Simulation summary

[r2SCAN+SOC] ZrPd12Bi3 [P4/mmm], neutral Kr interstitial, 32-atom cell (remark: doubtful: the average over energy may be far from the value at the Fermi level itself, and can even change the other way): electronic DOS in a window of about ±0.4 eV centered on the Fermi energy = 0.427 states/eV per atom
[r2SCAN meta-GGA] intermetallic Ag8Cu(0 0 1) surface [No. 2], 12.2 Å film: surface formation energy = 1.1 J/m2
[r2SCAN meta-GGA] chromium monogermanide(10-10) surface [No. 191], 14.3 Å film: WF = 4.4 eV
[WC] ordered Zr0.625Ti0.375N [No. 123]: electronic DOS in a window of about ±0.4 eV centered on the Fermi energy = 0.384 states/eV per atom